DFT results

When the reaction Al(C2H5)2* + ZrCl4* → Al(C2H5)2Cl* + ZrCl3* on Al-terminated D023-ZrAl3(110) is calculated with rev-vdW-DF2 (remark: a reactant or product has no intact minimum), the length of the breaking Zr-Cl bond in the transition state is 4.40 Å, the aluminum-chlorine distance in the activated complex (bond being formed) is 3.05 Å, the abs(ν_imag) at the TS, rigid slab is 67 cm^-1 and the net QTAIM charge on the adsorbate in the transition state is -1.78 e.